According to rev-vdW-DF2, the reaction SiH3Cl* → SiH3* + Cl* on Si-terminated C54-TiSi2(111) precovered with 3.9 (Cp) per nm² (cell cross-section 1.82 nm^2) (remark: the layer has a lower arrangement that the search missed; the surface itself rearranges; DFT didn't follow the whole path) has a Si-Cl bond length in the transition state (breaking bond) of 2.11 angstrom, a transition-state imaginary-mode wavenumber with immobile slab atoms, sign dropped of 24 cm⁻¹, a transition-state net Bader charge of the adsorbate of -0.18 e and a ΔZPE‡ (forward) of -0.03 eV.
At the rev-vdW-DF2 level, the reaction Si2Cl6* → SiCl2SiCl3* + Cl* on Si-terminated IrSi(011) (axes b < a < c) precovered with 7.6 Cl per nm² (cell cross-section 1.57 nm^2) (remark: the layer rearranges into a higher form than its reference, and a lower one may exist) shows a Si-Cl bond length in the transition state (breaking bond) of 2.35 angstrom, a transition-state imaginary-mode wavenumber with immobile slab atoms, sign dropped of 65 cm⁻¹, a transition-state net Bader charge of the adsorbate of -0.20 e and a ΔZPE‡ (forward) of -0.02 eV.